| crystal | symmetry | functional | N(E) within ~0.4 eV of E_F [states/eV per atom] |
|---|---|---|---|
| monoclinic Pd7NiB4 | Cm | SOGGA | 0.294 |